Computed values

Mg3Ag3Zn2 (space group Immm), (100) surface, 8.3 Å film | HSE06 (remark: doubtful: it includes the strain energy of another functional's geometry) | γ_surf: 0.98 J/m^2
Sr3BiS4(100) (space group I4/mmm), t_film = 6.0 Å | r2SCAN | γ_surf: 0.45 J/m^2
Mg4SnSb(101) (space group P4/mmm), t_film = 7.8 Å | LDA (remark: doubtful: it includes the strain energy of another functional's geometry) | γ_surf: 0.49 J/m^2
Ir2B3(10-10) (space group P6_3/mmc), t_film = 10.7 Å | HSE12 (remark: doubtful: it includes the strain energy of another functional's geometry) | γ_surf: 1.80 J/m^2
Sc2NiAl4Si2(101) (space group I4/mmm), t_film = 7.8 Å | LDA (remark: doubtful: it includes the strain energy of another functional's geometry) | γ_surf: 1.61 J/m^2
ordered In0.5Ga0.5P(010) (space group Cm), t_film = 8.0 Å | HSE06 | γ_surf: 0.71 J/m^2
CaLaNi4Ge2(11-20) (space group P-6m2), t_film = 10.2 Å | LDA (remark: doubtful: it includes the strain energy of another functional's geometry) | γ_surf: 1.61 J/m^2
RaF2(110) (space group Fm-3m), t_film = 9.0 Å | r2SCAN+D4+SOC | γ_surf: 0.50 J/m^2
TiV2Mo(110) (space group F-43m), t_film = 8.6 Å | PBEsol | γ_surf: 2.43 J/m^2
BaIrPtGa2(100) (space group P4/nmm), t_film = 6.6 Å | r2SCAN-L (remark: doubtful: it includes the strain energy of another functional's geometry) | γ_surf: 0.94 J/m^2
LaScAl2 (space group P4/mmm), (110) surface, 7.5 Å film | PET-OMat-S (machine-learned potential) | γ_surf: 0.99 J/m^2
CdSeO4(100) (space group Pmn2_1), t_film = 6.6 Å | r2SCAN | γ_surf: 0.44 J/m^2
V2Se3(110) (space group P-1), t_film = 8.0 Å | PET-OMat-S (machine-learned potential) (remark: not the ground state) | γ_surf: 0.48 J/m^2
Pb4SnSSe4(100) (space group I4/m), t_film = 4.8 Å | PET-OMat-S (machine-learned potential) | γ_surf: 0.32 J/m^2
CaIn2Bi2(10-10) (space group P6_3/mmc), t_film = 8.0 Å | LDA (remark: doubtful: it includes the strain energy of another functional's geometry) | γ_surf: 0.74 J/m^2
Fe2Co3Pt4(001) (space group C2/m), t_film = 7.5 Å | EAM (force field) | γ_surf: 2.63 J/m^2
SrRuPF(100) (space group P4/nmm), t_film = 6.0 Å | PBEsol | γ_surf: 1.39 J/m^2
La3RuSn(010) (space group P2_1/m), t_film = 10.9 Å | MACE-MPA-0 (machine-learned potential) | γ_surf: 0.88 J/m^2
RuNiCu(010) (space group Imm2), t_film = 9.0 Å | PBEsol | γ_surf: 2.45 J/m^2
CaZnP(110) (space group C2/m), t_film = 3.7 Å | PET-OMAD-S (machine-learned potential) | γ_surf: 0.94 J/m^2
ScAg8(110) (space group I4/mmm), t_film = 6.1 Å | r2SCAN+SOC | γ_surf: 0.94 J/m^2
CrIr3(0001) (space group P6_3/mmc), t_film = 6.4 Å | r2SCAN (remark: doubtful) | γ_surf: 2.58 J/m^2
Sn4SeTe3 (space group P2/c), (010) surface, 8.8 Å film | optB88-vdW (remark: doubtful: it includes the strain energy of another functional's geometry) | γ_surf: 0.39 J/m^2
Ti2NbIn(001) (space group Cmcm), t_film = 9.4 Å | HSE06 (remark: doubtful: it includes the strain energy of another functional's geometry) | γ_surf: 1.98 J/m^2